Computed values

Ca$_2$LaNi$_6$Zn$_9$ (space group P6/mmm) / DFT-r2SCAN / shear modulus 40.2 GPa / Young's modulus 106 GPa / Poisson ratio 0.32 / density 6.88 g/cm³ / hydrostatic bulk modulus 97.4 GPa / universal anisotropy index 0.02